Calculated properties

BLYP gives AlAsGaN in P3m1 a density of states within about 0.4 eV of the Fermi level of 0.081 states/eV per atom. GGA-PBEsol predicts that Co6TaTi in P4/mmm has a density of states within about 0.4 eV of the Fermi level of 1.202 states/eV per atom. GGA-PBE gives a neutral Cr monovacancy in cubic Laves phase Cr2Nb (simulation box of 24 atoms) (remark: doubtful) a density of states within about 0.4 eV of the Fermi level of 1.054 states/eV per atom. GGA-PBE gives zinc-blende GeSn a density of states within about 0.4 eV of the Fermi level of 0.080 states/eV per atom.